Simulation summary

At the r²SCAN on r²SCAN+rVV10 geometries level, a Pca2_1 ZrO2 (011) slab in vacuum (8 cation layers) (spontaneous polarization along c, (1×2) supercell, 1 O²⁻/76 Å² shifted from the − face to the + face) (remark: not checked against measurements; rough, as the bare film leaves this phase) shows an energy change from the bare film (per pair of charges put on the faces, negative if favorable) of 2.381 eV. According to LAK + Boltzmann transport, the (111) surface of fcc copper roughened by randomly placing 0.5 ML of copper atoms on lattice sites (mean over 2 configurations, 89 Å² surface unit cell) (remark: the same calculation in r2SCAN missed its lab check) has a diffuseness 1 - p of electron scattering (share of drift momentum lost, 0 if specular) of 0.568 and an added resistivity times thickness per surface of a thick film of 6.67 μΩ cm nm. At the r²SCAN-D4//PBE0-D3(BJ) level, the gas-phase reaction Ti(OMe)4 + H2S → Ti(OMe)3(SH) + MeOH (remark: not checked against measurements; the saddle lies below the separated products; the barrier from the reactants' complex may be much higher) shows an activation enthalpy at 298 K (one step, from separated reactants) of 13.2 kJ/mol. According to HSE06 hybrid DFT, S_O in magnesia (MgO) (charge-state-specific ground-state geometry) (remark: the supercell may bias an open shell's anisotropy; a charge isn't stable at this strain; not checked against measurements) has a change in formation energy at +2% biaxial strain in the (001) plane in the most favourable orientation (charge +1, Fermi level at the valence band top) of -389 meV. At the HSE06 hybrid DFT level, the B_Si–V_Si pair in zinc-blende Si0.5Ge0.5 (an ordered alloy, charge 0, spin 1/2, about Cs symmetry, nucleus: Si with 4 Ge at 2.39 to 2.44 Å, 5.91 Å from the atom with the most spin, mean of 2 alike) shows a net spin on the atom (in its Voronoi cell) of 0.032 electrons, a net s spin on the atom (in its PAW sphere) of 0.002 electrons, a net p spin on the atom (in its PAW sphere) of 0.013 electrons and a net d spin on the atom (in its PAW sphere) of 0.001 electrons. At the HSE06 hybrid DFT level, rhombohedral SrCu4As2 [R-3m] (DFT-r2SCAN optimised crystal structure) shows a ballistic conductance per area (across the (0001) plane) of 0.139 ×10¹⁵ S/m², a ballistic conductance per area (across the (10-10) plane) of 0.168 ×10¹⁵ S/m², a ballistic conductance per area (across the (11-20) plane) of 0.167 ×10¹⁵ S/m² and a ballistic conductance per area (across the (10-11) plane) of 0.171 ×10¹⁵ S/m². At the GGA-PBEsol level, interstitial C in Al3Zr [Pm-3m] (remark: not checked against measurements) shows a formation energy relative to that of C's most stable site (extreme Al-rich limit, where a native defect costs no energy) of 0.00 eV, a formation energy relative to that of C's most stable site (extreme Zr-rich limit, where a native defect costs no energy) of 0.00 eV and a formation energy relative to that of C's most stable site (chemical potentials midway between their two extremes) of 0.00 eV. According to LAK on r²SCAN geometries, an O atom (bonded to 1 In, 1 Ga and 1 Zn; to 2 In, 1 Ga and 1 Zn without the defect; 1.93 Å from the defect) at an O vacancy holding two H (charge +2; as one H on metal and a hydroxyl; the missing O was bonded to 2 In and 2 Zn; nearest metals Zn at 1.9 Å, In at 2.2 Å, In at 2.2 Å, Zn at 2.6 Å and Zn at 3.5 Å) in amorphous mixed oxide of indium, gallium and zinc in the atomic proportions 2:1:1 (remark: such values missed their lab check; a learned potential made the glass; the sign means little, as η is near 1) has a quadrupole coupling C_Q of ¹⁷O of -3.37 MHz.